DFT results

ordered Hf1.5Zr0.5Rh (1 1 0) surface [P4/mmm, tetragonal], film 6.9 angstroms in thickness; r²SCAN+D3(BJ)+SOC; vacuum work function 3.9 eV
CuAl2-type Ta2Ni; mBEEF; density of states within about 0.4 eV of the Fermi energy 0.870 states/eV per atom
Sc2TiMnSi2 (0 0 1) surface [P-4m2, tetragonal], film 14.1 angstroms in thickness; DFT (r2SCAN) (remark: doubtful); surface energy per unit area 1.1 J/m2
TaWMo2 (1 0 0) surface [Immm, orthorhombic], film 11.1 angstroms in thickness; hybrid DFT (HSE06); computed bandgap energy 0.0 eV